Formula  Symmetry  Case  Functional  Remark  Result
Ca3BaGe4O12  Pm  biaxially strained by -3.6% in the (100) plane  rigid-ion Morse (force field)  doubtful  volume 10.4 Å³ per atom
CrNiF6  R-3  -1% biaxial strain in the (0001) plane  r2SCAN+rVV10  -  magnetic moment 0.00 μB per atom
In4SbSe3  I4/mmm  biaxially strained by +0.5% in the (001) plane  DFT (PBEsol)  -  volume 25.3 Å³ per atom
BiSc3N  Pm-3m  -  DFT (LDA)  -  density of states within about 0.2 eV of the Fermi level 0.861 states/eV per atom